Computed values

Within mTASK, Mo₃S₃Se₂Te (space group Cm) (remark: doubtful) is found to have an electron effective mass m* of 0.71 mₑ. NiAuPb₂ (space group P3̄m1) ((101̄0)-plane biaxial strain: -3.6%) was studied in r²SCAN (remark: doubtful), where its energy relative to the unstrained structure equals 22.00 meV/atom. Within GGA-PBEsol, W₂CuPt (space group P4/mmm) is found to have a ΔHf of 0.08 eV per atom. SnPb2O4 (space group P1) (+3% biaxial strain in the (001) plane) was studied in LDA, where its V/N equals 17.3 Å³/atom. Within HSE06, BaSrNBr (space group R3m) (remark: doubtful) is found to have an orientationally averaged effective hole mass (harmonic average) of 6.753 mₑ. Na2SrPbCl6 (space group R3) was studied in r²SCAN, where its a equals 7.203 Å, its c equals 19.08 Å, its density ρ equals 3.216 g/cc, its avg. NN distance rNN equals 2.787 Å, its distance from strontium to the closest atom in its first coordination shell equals 2.889 Å and its distance from Sr to its farthest first-shell neighbor equals 2.927 Å. ordered HgBr₀.₅I₀.₅ (space group P4₂cm) (in the unit cell of Au₂BrI) was studied in MS-B86bl, where its computed band-gap energy equals 0.00 eV. AlNbO4 (space group F-43m) was studied in GGA-PBEsol, where its V/N equals 23.7 Å³/atom. MnPt₅ (space group Cmmm) was studied in HSE06, where its V/N equals 15.1 Å³/atom. Within HSE06, CGeSi (space group C2/m) is found to have a near-Fermi-level density of states (DOS, window half-width ≈ 0.2 eV) of 0.028 states/eV per atom. Ta4Mo (space group I4/m) was studied in GGA-PBEsol, where its lowest optical-branch frequency at the BZ center (negative for an imaginary mode) equals 120.3 1/cm, its ab-plane electron-phonon resistivity at 300 K equals 18.56 uOhm cm, its c-axis ρe-ph at 300 K equals 11.96 uOhm cm, its λep equals 0.644 and its electronic mean free path ℓ at 300 K equals 4.440 nm. Within LDA (VWN), EuAgTeF (space group P4/nmm) is found to have a net magnetic moment μ of 1.75 μB/atom.